Computed values

Within HSE06, W2MoSnC4 (P3m1) is found to have a lowest ω_opt(Γ) (< 0 if imaginary) of 65.38 cm⁻¹.
Within r2SCAN, tetragonal AgIrTi₂ (P4/mmm) is found to have a D(E) averaged from about 0.2 eV below to about 0.2 eV above EF of 0.860 states/eV per atom and an average Fermi velocity of 2.983 10⁵ m/s.
rhombohedral SnCdAsSb (R3m) was studied in LDA, where its E_f equals 0.02 eV/atom.
tetragonal RuNbTa₂ (P4/mmm) (-1.5% biaxial strain in the (100) plane) was studied in PBEsol (remark: without LO-TO splitting), where its highest Γ-point phonon frequency equals 264 cm⁻¹.
Nb3C2 (P4/mbm) was studied in r2SCAN+SOC, where its D(E) averaged from about 0.4 eV below to about 0.4 eV above EF equals 0.428 states/eV per atom.
BaB2HfO6 (R-3) (+1% uniaxial strain along [11-20]) was studied in PBEsol, where its lowest ω_opt(Γ) (< 0 if imaginary) equals 72.54 cm⁻¹.
Within PET-MAD-S 1.6 (machine-learned potential), monoclinic InPd₂F₈ (C2/m) is found to have a compression modulus of 50 GPa.
Cs2InAs (Amm2) was studied in optB88-vdW, where its E_f equals -0.54 eV/atom.
Within r2SCAN, rhombohedral ordered Sc₀.₂₅In₀.₂₅Al₀.₅N (R3̄m) (-3.6% biaxial strain in the (0001) plane) is found to have an atomic volume of 9.5 Å3/atom.
Within PET-OMat-S (machine-learned potential), BaPtTe (I41md) is found to have a lowest ω_opt(Γ) (< 0 if imaginary) of 42.65 cm⁻¹.
Pb6HfO8 (Fm-3m) was studied in SevenNet-0 (machine-learned potential) (remark: without LO-TO splitting), where its highest Γ-point phonon frequency equals 533 cm⁻¹.
Within PBEsol, InAl4Sb2P3 (Cm) is found to have a modulus of rigidity (Hill average) of 35.26 GPa, an E_VRH of 90.05 GPa, an ω_max(Γ) of the simulation cell of 426.5 cm⁻¹, a mixing enthalpy with respect to Cm InAl₄Sb₅ and Cm InAl₄P₅ of 43.56 meV atom⁻¹, a Voigt-Reuss-Hill Poisson ratio ν_VRH of 0.277 and a Vickers hardness HV from an empirical formula of 5.324 GPa.
Within BEEF-vdW, hexagonal VLiTe₂ (P6₃/mmc) is found to have an atomic volume of 21.9 Å3/atom.
trigonal Al₆P₂AsSb₃ (P3m1) was studied in PET-OMat-S (machine-learned potential) (remark: without LO-TO splitting), where its highest Γ-point phonon frequency equals 426 cm⁻¹.
Within HSE06+D3(BJ), rhombohedral Al₂MgSe₄ (R3̄m) is found to have a calculated min. direct gap of 2.021 eV.
rhombohedral ordered Mg₀.₅Hg₀.₅O (R3̄m) was studied in PBEsol+D3(BJ), where its calculated VBM–CBM gap equals 1.77 eV.
Within mBEEF, tetragonal GaHfAs (P4/nmm) is found to have a D(E) averaged from about 0.2 eV below to about 0.2 eV above EF of 0.568 states/eV per atom.
Within r2SCAN-L, Ag2HfAs2 (P-3m1) is found to have a calculated VBM–CBM gap of 0.00 eV.
γ-TiAl (P4/mmm) was studied in MS2, where its D(E) averaged from about 0.2 eV below to about 0.2 eV above EF equals 0.823 states/eV per atom and its average Fermi velocity equals 3.925 10⁵ m/s.
Within PBEsol, tetragonal ZrLaAs (P4/nmm) is found to have a C33 of 134.6 GPa, a C44 of 21.07 GPa, a ħω_p (directional average) of 2.595 eV, a ħω_p,ab of 2.850 eV, a Drude ħω_p (c-axis component) of 1.989 eV and a (ρλ)_avg over directions of 26.26 10⁻¹⁶ Ω m².
Within PET-OMAD-S (machine-learned potential), hexagonal AgZrSi (P6̄m2) is found to have an E_f of -0.44 eV/atom.
Within r2SCAN, InGa4P5 (R3m) (+1% uniaxial strain along [0001]) is found to have a cell parameter a of 3.909 Å, a length of lattice vector c of 48.63 Å, a density ρ of 4.247 g cm⁻³, an average nearest-neighbor distance of 2.384 Å, a shortest Ga–neighbor distance in the first coordination shell of 2.361 Å and a longest Ga–neighbour distance in the first coordination sphere of 2.389 Å.
Within vdW-DF2, L12 SnPd₃ (+3.6% biaxial strain in the (001) plane, other dimensions held) is found to have a lowest ω_opt(Γ) (< 0 if imaginary) of 46.19 cm⁻¹.
Within PBEsol, triclinic PdLaO₄ (P1̄) is found to have a density ρ of 6.235 g cm⁻³, an average nearest-neighbor distance of 1.841 Å, a cell parameter a of 3.924 Å, a b lattice parameter of 3.978 Å, a length of lattice vector c of 6.068 Å and an avg. NN distance at the Pd site (4 neighbors) of 1.952 Å.